DFT (r2SCAN) predicts that N3 Y2 Zr2(01-15) in R-3m has a surface energy of 1.2 J/m².

DFT (r2SCAN) gives Fe6 Ga6 Ho1(101) in Immm a surface energy of 1.7 J/m².

r2SCAN+rVV10 gives the (10-10) surface of CaGa2P2 in P63/mmc a surface energy of 1.0 J/m².

DFT (r2SCAN) gives In1 Mo4 O6(100) in P4/mbm a surface energy of 0.9 J/m².

r2SCAN+rVV10 gives the (001) surface of LiSrN in P42/mmc a surface energy of 1.0 J/m².

DFT (r2SCAN) gives the (010) surface of Na2Ga2Ge in Cmcm a surface energy of 0.3 J/m².

DFT (r2SCAN) gives B3 O6 Sc1(111) in C2 a surface energy of 0.6 J/m².

DFT (r2SCAN) gives defect chalcopyrite ZnGa2S4(103) in I-4 a surface energy of 0.7 J/m².

DFT (r2SCAN) gives Mo1 W1(001) in Cmmm a surface energy of 3.3 J/m².

DFT (r2SCAN) gives L12 TaRh3(111) a surface energy of 2.6 J/m².

r2SCAN+rVV10 predicts that Bi1 Rh1 Te1(100) in Pca2_1 has a surface energy of 1.0 J/m².

DFT (r2SCAN) gives O11 Te4 Tm2(201) in C2/c a surface energy of 0.5 J/m².